- Sr3GeSe4 (Pmn21): r²SCAN+rVV10 splitting of the top two valence bands 0.00 eV
- Tb2GeBr2 (P-3m1): r²SCAN+rVV10 splitting of the top two valence bands 0.00 eV
- Ga2AuCuSe4 (I-4): DFT (r2SCAN) splitting of the top two valence bands 0.04 eV
- HfPm2Rb2Se6 (C2/m): r²SCAN+rVV10 splitting of the top two valence bands 0.00 eV
- Nb4Ca2NaRbO13 (P4/mmm): DFT (r2SCAN) splitting of the top two valence bands 0.00 eV
- Na3InF6 (R-3): DFT (r2SCAN) splitting of the top two valence bands 0.00 eV
- TeS2 (tellurium disulfide) (Pbcn): r²SCAN+rVV10 splitting of the top two valence bands 0.00 eV
- ZnCdS2 (Cm): DFT (r2SCAN) splitting of the top two valence bands 0.01 eV
- HgAsP (P3m1): r²SCAN+rVV10 splitting of the top two valence bands 0.93 eV
- K4SiO4 (tetrapotassium orthosilicate) (P21/c): DFT (r2SCAN) splitting of the top two valence bands 0.00 eV
- Ag2PHSe4 (P1): DFT (r2SCAN) splitting of the top two valence bands 0.46 eV
- Nd3NS3 (Pnma): DFT (r2SCAN) splitting of the top two valence bands 0.00 eV
- CsSbO5H4 (P-1): DFT (r2SCAN) splitting of the top two valence bands 0.01 eV
- K2CsBSe3 (Pmmn): r²SCAN+rVV10 splitting of the top two valence bands 0.09 eV
- HfBeSr2S5 (Cmc21): DFT (r2SCAN) splitting of the top two valence bands 0.00 eV
- Cs2RbSn2F7 (C2/m): DFT (r2SCAN) splitting of the top two valence bands 0.34 eV